Formula	Symmetry	Functional	Remark	Energy relative to the Fmmm order [meV/atom]
InGaSeTe	P4_2/mcm, tetragonal	PW91	doubtful: it includes the strain energy of another functional's geometry	0.386
TlGaSeTe	Amm2, orthorhombic	WC	doubtful: it includes the strain energy of another functional's geometry	-0.288